DFT results

Calculations on the electron-attachment-induced fragmentation of vapor-phase InH3 into InH2⁻ and neutral H with ωB97M-V//ωB97X-D3(BJ) (remark: not checked against measurements) yield a minimum energy thermochemically required for the reaction at 0 K of 1.71 eV.
Calculations on the gas-phase ion-pair formation e⁻ + TeH(OMe) → TeH⁻ + OCH3⁺ (rearranged) + e⁻ with CCSD(T)//ωB97X-D3(BJ) (remark: not checked against measurements) yield a minimum energy thermochemically required for the reaction at 0 K of 7.21 eV.
Calculations on the electron-impact fragmentation of GaFCl2 gas into the cation GaFCl⁺ and the atomic anion Cl⁻ with PBE0-D3(BJ)//ωB97X-D3(BJ) (remark: not checked against measurements) yield a minimum energy thermochemically required for the reaction at 0 K of 9.21 eV.
With CCSD(T)//ωB97X-D3(BJ), we obtain for the gas-phase dissociative electron attachment e⁻ + PMe2 → PMe + CH3⁻ (remark: not checked against measurements) a minimum energy thermochemically required for the reaction at 0 K of 2.78 eV.
Calculations on the gas-phase dissociative electron attachment e⁻ + Mg(NH2)(OiPr) → Mg(NH2)⁻ + OiPr with CCSD(T)//ωB97X-D3(BJ) (remark: not checked against measurements) yield a minimum energy thermochemically required for the reaction at 0 K of 3.22 eV.
Calculations on the gas-phase dissociative ionization e⁻ + W(CO)5(CNMe) → W(CO)5⁺ + CNMe + 2 e⁻ (CNMe: methyl isocyanide) with ωB97M-V//ωB97X-D3(BJ) (remark: not checked against measurements; far from the other functionals) yield a minimum energy thermochemically required for the reaction at 0 K of 10.01 eV.
With r²SCAN-D4//ωB97X-D3(BJ), we obtain for the gas-phase electron-impact dissociative ionization CFI3 + e⁻ → I⁺ + CFI2 + 2e⁻ a minimum energy thermochemically required for the reaction at 0 K of 12.00 eV.
With r²SCAN-D4//ωB97X-D3(BJ), we obtain for the gas-phase dissociative electron attachment e⁻ + Ta(OH) → Ta⁻ + OH (remark: not checked against measurements; an atom's spin-orbit lowering may be too small) a minimum energy thermochemically required for the reaction at 0 K of 4.54 eV.
Calculations on the gas-phase ion-pair formation e⁻ + Ir(thd)(CO)2 → Ir(CO)2⁻ + thd⁺ (rearranged) + e⁻ (thd: 2,2,6,6-tetramethyl-3,5-heptanedionato) with r²SCAN-D4//ωB97X-D3(BJ) (remark: not checked against measurements) yield a minimum energy thermochemically required for the reaction at 0 K of 8.61 eV.
Calculations on dissociative electron capture by gaseous AgCl(C2H4) to form the AgCl⁻ anion and neutral C2H4 with ωB97M-V//ωB97X-D3(BJ) (remark: not checked against measurements) yield a minimum energy thermochemically required for the reaction at 0 K of -0.36 eV.
Calculations on the gas-phase dissociative ionization e⁻ + OEt → MeCHO + H⁺ + 2 e⁻ (parent molecule: ethoxyl radical) with CCSD(T)//ωB97X-D3(BJ) (remark: not checked against measurements; a structure keeps a stray imaginary mode) yield a minimum energy thermochemically required for the reaction at 0 K of 14.24 eV.
Calculations on the gas-phase dissociative ionization e⁻ + Mo(acac) → Mo + acac⁺ (rearranged) + 2 e⁻ (acac: acetylacetonato) with ωB97M-V//ωB97X-D3(BJ) (remark: not checked against measurements; a ground state's spin is unsure) yield a minimum energy thermochemically required for the reaction at 0 K of 11.42 eV.